* PdBi2 (Fm-3m): DFT-PBEsol electronic density of states near the Fermi level (within about 0.2 eV) 0.337 states/eV per atom, Fermi velocity averaged over the Fermi surface 8.402 10⁵ m/s
* Al2InGaTe2SeS (Cm): DFT (LDA) calculated energy band gap 0.9 eV
* BS (Fmm2): rev-vdW-DF2 frequency of the lowest Γ-point optical mode (negative values denote imaginary frequencies) 190.9 cm^-1
* CdPb5S5Se (P3m1), uniaxial strain ε = +2% along [0001]: DFT-PBEsol E(ε) − E(0) 1.710 meV/atom, applied uniaxial stress (σ > 0 for tension) 1.111 GPa